Q: What does r2SCAN+rVV10 give for the reaction Hf-O + H2S → Hf-SH + H-O of one molecule with one Hf-O bond in amorphous HfSiO4 (at one 2.07 Å bond picked as typical, with the attacked Hf bonded to 6 O, and the leaving O to 1 Si and 2 Hf at angles of 100° and 141° to the bond, at the transition state) (remark: a learned potential made the glass; the attacked bond doesn't fully break)?
A: The Bader charge of the attacked Hf is 2.63 e, the Bader charge of the leaving O is -1.39 e, the Bader charge of the molecule's S is -0.36 e and the Bader charge of the transferred H is 0.45 e.

Q: What does binary-encounter-Bethe (BEB) theory on G0W0 levels//ωB97X-D3(BJ) give for gaseous RuO3 (name: ruthenium trioxide) (remark: not checked against measurements)?
A: The total electron-impact ionization cross section at 12 eV is 0.0983 Å², the total electron-impact ionization cross section at 15 eV is 0.664 Å², the total electron-impact ionization cross section at 20 eV is 2.33 Å², the total electron-impact ionization cross section at 30 eV is 5.00 Å², the total electron-impact ionization cross section at 50 eV is 7.63 Å² and the total electron-impact ionization cross section at 70 eV is 8.55 Å².

Task: estimate the r²SCAN result for O on Sb's site at the Al core of the 30° Shockley partial in AlSb (F-43m) (Burgers vector 1/6⟨112⟩, line along ⟨110⟩, glide plane (111), core structure: glide set, with its core atoms paired along the line, one defect per 17.5 Å of line) (remark: this method missed its lab check in Si; includes the potential of a charged line, which depends on the cell).
Answer: binding energy to the dislocation (positive if they attract, Fermi level 0.14 eV above the valence band) 1.28 eV and binding energy to the dislocation (positive if they attract, Fermi level 1 eV above the valence band) 0.92 eV

Q: What does HSE06 on r2SCAN geometries give for an O atom (bonded to 3 In and 1 Ga; 3.18 Å from the defect) at an O vacancy holding one H (charge +1; as H on metal; the missing O was bonded to 2 In and 2 Ga; nearest metals Ga at 1.9 Å, In at 2.1 Å, In at 2.3 Å, Ga at 2.5 Å and Ga at 3.7 Å) in amorphous In-Ga oxide (In:Ga = 1:2) (remark: such values missed their lab check; a learned potential made the glass; the structure isn't a minimum in HSE06)?
A: The quadrupole coupling C_Q of ¹⁷O is 3.05 MHz.

Q: What does r2SCAN on HSE06 geometries give for technetium incorporated on the gallium sublattice in IGZO (P2/m) (Ga and Zn ordered in rows, charge +1, spin 3/2, about Cs symmetry, nucleus: Tc with 5 O at 1.89 to 2.09 Å, part of the defect and with the most spin) (remark: transition-metal guests' couplings missed their lab check; the orbital term is left out, and may be large)?
A: The isotropic ⁹⁹Tc hyperfine coupling a is -320 MHz and the axial ⁹⁹Tc hyperfine coupling b (A∥ = a + 2b) is -13.2 MHz.

Q: What does LAK on r2SCAN geometries give for an O atom (bonded to 2 In and 1 Zn; to 2 In, 1 Ga and 1 Zn without the defect; 3.51 Å from the defect) at interstitial H (charge +1; as a hydroxyl; nearest metals Ga at 2.5 Å, In at 2.6 Å, In at 2.7 Å, In at 2.8 Å and In at 2.8 Å) in amorphous In-Ga-Zn oxide (In:Ga:Zn = 3:2:1) (remark: such values missed their lab check; a learned potential made the glass)?
A: The quadrupole coupling C_Q of ¹⁷O is 3.83 MHz.

Q: What does harmonic transition-state theory on RPBE//rev-vdW-DF2 give for the reaction Co(tmeda)Cl2* → Co(tmeda)Cl* + Cl* on Si-terminated CoSi2(111) precovered with 5.4 CH3 per nm² (1.49 nm² cell, tmeda: tetramethylethylenediamine) (remark: the surface itself rearranges; the barrier may be too low, as DFT didn't follow the whole path; any barrier to entering the layer is left out; may be too fast, as any rise to the separated fragments isn't counted)?
A: The log10 of the reaction probability per collision from the gas (300 °C, if the layer doesn't block it) is -7.0.

Task: estimate the PBE0-D3(BJ)//ωB97X-D3(BJ) result for the entrance-channel complex of the gas-phase AlH(CH3)2 + CH3CH2OH → AlH(CH3CH2O)(CH3) + CH4 protolysis (spin-zero state) (remark: not checked against measurements).
Answer: enthalpy at 298 K relative to the separated reactants -84.1 kJ/mol

Q: What does RPBE//rev-vdW-DF2 give for transfer of the cyclic CCHCHCHCH ligand from adsorbed Mo(cyclo[CCHCHCHCH])(CO)2(NO) to the Mo(321) surface, giving Mo(CO)2(NO)* and cyclo[CCHCHCHCH]* (remark: an adsorbate's ring lies on the surface, and has nearly left its metal)?
A: The activation barrier from the adsorbed reactant is 1.10 eV.

Task: estimate the HSE06 ΔSCF on r2SCAN+rVV10 geometries result for a C atom (in C6H18N3Sn; bonded to 3 H and N; one of 6 alike) of the adsorbed product of the step Sn(NMe2)4 → Sn(NMe2)3* + NMe2* on bare Ge(100), with buckled dimers (p(2×2)) (coverage 0.78 per nm²) (remark: its lab check passed, but had no case like this; the product may have lower forms).
Answer: core-level C 1s binding energy (from the vacuum level of the adsorbate-free surface, calibrated to one measured line) 290.82 eV

Q: What does ωB97M-V/SMD//B3LYP-D4 with no outer waters give for aqueous [Ga(NH2OH)3(H2O)3]³⁺ (octahedral, singlet, ligand bound by 3 O on N, protonated at amine N ×3; ligand, in any protonation state: hydroxylamine)?
A: The HOMO energy is -11.457 eV, the LUMO energy (may be a diffuse state) is 0.280 eV, the continuum solvation energy is -1767.0 kJ/mol and the dipole moment (about the center of mass) is 5.19 D.

Task: estimate the GGA-PBEsol result for an ordered alloy with Ga substituting for 1 of 8 In atoms in indium phosphide (F-43m) (neutral In7GaP8 supercell, space group F-43m, uniaxial tension along [111], all other stress components relaxed).
Answer: true tensile stress (at 1% tensile strain) 1.11 GPa, true tensile stress (at 2.5% tensile strain) 2.74 GPa, true tensile stress (at 5% tensile strain) 5.38 GPa, true tensile stress (at 7.5% tensile strain) 7.78 GPa, true tensile stress (at 10% tensile strain) 9.82 GPa and true tensile stress (at 12.5% tensile strain) 11.4 GPa